single-layer MoS<sub>2</sub> covered by a-MgSiO<sub>3</sub> by dielectric-dependent PBE0 (remark: a learned potential made the glass; this method failed its lab check) -> theoretical forbidden gap width of the dielectric 7.860 eV
amorphous Ti0.8Zr0.2O2 on GaN by dielectric-dependent PBE0 (remark: a learned potential made the glass) -> theoretical forbidden gap width of the dielectric 4.779 eV
Ge covered by a-Al<sub>0.7</sub>Ge<sub>0.3</sub>O<sub>1.65</sub> by dielectric-dependent PBE0 (remark: a learned potential made the glass; this method failed its lab check) -> theoretical forbidden gap width of the dielectric 6.655 eV
amorphous Al0.6Ti0.4O1.7 on monolayer MoTe2 by dielectric-dependent PBE0 (remark: a learned potential made the glass; this method failed its lab check) -> theoretical forbidden gap width of the dielectric 5.853 eV
GaN covered by a-Al<sub>0.6</sub>Zr<sub>0.4</sub>O<sub>1.03</sub>N<sub>0.44</sub> by dielectric-dependent PBE0 (remark: a learned potential made the glass) -> theoretical forbidden gap width of the dielectric 4.873 eV
amorphous Si0.6Nb0.4O2.2 on 4H-SiC by dielectric-dependent PBE0 (remark: a learned potential made the glass) -> theoretical forbidden gap width of the dielectric 6.666 eV
GaN covered by a-Al<sub>0.9</sub>Tm<sub>0.1</sub>O<sub>1.5</sub> by dielectric-dependent PBE0 (remark: a learned potential made the glass; 4f levels left out) -> theoretical forbidden gap width of the dielectric 6.974 eV
single-layer WS<sub>2</sub> covered by a-Al<sub>0.9</sub>Ta<sub>0.1</sub>O<sub>1.16</sub>N<sub>0.29</sub> by dielectric-dependent PBE0 (remark: a learned potential made the glass; this method failed its lab check) -> theoretical forbidden gap width of the dielectric 5.852 eV
AlGaAs<sub>2</sub> covered by a-Zr<sub>0.9</sub>Ta<sub>0.1</sub>O<sub>2.05</sub> by dielectric-dependent PBE0 (remark: a learned potential made the glass; this method failed its lab check) -> theoretical forbidden gap width of the dielectric 5.442 eV
4H-SiC covered by a-SiO<sub>1.45</sub>N<sub>0.36</sub> by dielectric-dependent PBE0 (remark: a learned potential made the glass) -> theoretical forbidden gap width of the dielectric 7.396 eV
3C-SiC covered by a-Si<sub>0.9</sub>Hf<sub>0.1</sub>O<sub>2</sub> by dielectric-dependent PBE0 (remark: a learned potential made the glass; this method failed its lab check) -> theoretical forbidden gap width of the dielectric 9.132 eV
4H-SiC covered by a-Ba<sub>0.7</sub>B<sub>0.3</sub>O<sub>1.15</sub> by dielectric-dependent PBE0 (remark: a learned potential made the glass) -> theoretical forbidden gap width of the dielectric 5.071 eV
InGaAs<sub>2</sub> covered by a-Hf<sub>0.6</sub>B<sub>0.4</sub>O<sub>1.8</sub> by dielectric-dependent PBE0 (remark: a learned potential made the glass; this method failed its lab check) -> theoretical forbidden gap width of the dielectric 7.011 eV
SiGe<sub>3</sub> covered by a-Si<sub>0.7</sub>Ti<sub>0.3</sub>O<sub>2</sub> by dielectric-dependent PBE0 (remark: a learned potential made the glass; this method failed its lab check) -> theoretical forbidden gap width of the dielectric 7.212 eV
amorphous Ta1O2.14N0.24 on GaN by dielectric-dependent PBE0 (remark: a learned potential made the glass) -> theoretical forbidden gap width of the dielectric 4.782 eV
4H-SiC covered by a-Sc<sub>0.7</sub>Mg<sub>0.3</sub>O<sub>1.35</sub> by dielectric-dependent PBE0 (remark: a learned potential made the glass) -> theoretical forbidden gap width of the dielectric 5.845 eV